First-principles data

Calculations on In1 Ni1 O3 (#146) with HSE06 (remark: the magnetic order is undecided) yield a net magnetic moment μ of 0.20 Bohr magnetons per atom.